Calculated properties

When tetragonal Ga4Fe3Mn [P4/mmm, tetragonal] is calculated with LDA, the c13 is 172.4 GPa, the c33 is 271.1 GPa, the c44 is 138.0 GPa, the maximum local spin moment is 2.015 μB, the magnetocrystalline anisotropy energy E_MCA (positive favors an easy axis) is 0.040 meV atom⁻¹ and the magneto-crystalline anisotropy energy (MAE) per volume (positive values favour an easy axis) is 0.563 MJ/m³.